DFT results

PBEsol+DMFT run on Fe3Al2B2 (Cmmm) finished: maximum long-time d-shell magnetic moment in the paramagnetic phase = 0.623 μB, highest instantaneous on-site magnetic moment of the d electrons = 1.775 μB, quasiparticle mass renormalization = 1.820
PBEsol+DMFT run on NbRhCo4 (F-43m) finished: maximum long-time d-shell magnetic moment in the paramagnetic phase = 0.568 μB, highest instantaneous on-site magnetic moment of the d electrons = 1.744 μB
PBEsol+DMFT run on ScCrAs2 (R-3m), (11-20) surface, 7.5 Å film finished: maximum long-time d-shell magnetic moment in the paramagnetic phase = 3.727 μB, highest instantaneous on-site magnetic moment of the d electrons = 3.910 μB
PBEsol+DMFT run on Na2Fe2OSe2 (I4/mmm), (100) slab, film thickness 6.0 Å finished: maximum long-time d-shell magnetic moment in the paramagnetic phase = 3.354 μB, highest instantaneous on-site magnetic moment of the d electrons = 3.433 μB
PBEsol+DMFT run on Ti2GeN (P63/mmc) finished: maximum long-time d-shell magnetic moment in the paramagnetic phase = 0.088 μB, highest instantaneous on-site magnetic moment of the d electrons = 1.560 μB
PBEsol+DMFT run on Ru3IrCo3 (P3m1) finished: maximum long-time d-shell magnetic moment in the paramagnetic phase = 0.918 μB, highest instantaneous on-site magnetic moment of the d electrons = 1.673 μB
PBEsol+DMFT run on HfCoSi (P4/nmm), (100) surface, 7.4 Å film finished: maximum long-time d-shell magnetic moment in the paramagnetic phase = 0.173 μB, highest instantaneous on-site magnetic moment of the d electrons = 1.392 μB, quasiparticle mass renormalization = 1.164
PBEsol+DMFT run on Pt5NiAs (Pmmm), Si substituting for As, 1 in 4 finished: maximum long-time d-shell magnetic moment in the paramagnetic phase = 0.541 μB, highest instantaneous on-site magnetic moment of the d electrons = 1.065 μB